First-principles data

compound & space group & functional & computed band gap [eV] \\
\hline
C$_{5}$H$_{4}$Cl$_{2}$N$_{2}$O & Pna2$_{1}$ & r²SCAN+rVV10 & 3.87 \\